DFT results

At the DD-RSH-CAM level, a B substitutional on Hf (BHf) in ferroelectric orthorhombic hafnium oxide shows a shortest B–O bond length, q = -1 of 1.36 Å and an off-centre displacement of the B atom at charge -1 of 1.25 Å. According to hybrid DFT (HSE06), a B substitutional on O (BO) in monoclinic zirconia (P21/c, No. 14) (at the 4e position, surrounded by 3 zirconium and 1 oxygen atoms averaging 2.21 Å away) has a shortest B–O bond length, q = +5 of 1.36 Å, an off-centre displacement of the B atom at charge +5 of 2.47 Å, a shortest B–O bond length, q = +3 of 1.48 Å, an off-centre displacement of the B atom at charge +3 of 1.39 Å, a shortest B–O bond length, q = +1 of 1.51 Å and an off-centre displacement of the B atom at charge +1 of 1.40 Å.